## Zn-doped stepped Rh(211) (one dopant atom on the Rh site 2.2 Å below the surface)
rev-vdW-DF2 results
remark: this method missed its lab check on pure metals
energy to replace one rhodium atom with zinc using the elemental solids as reservoirs: -0.68 eV
impurity segregation energy, E(this site) − E(same site type 4.5 Å deep): -0.38 eV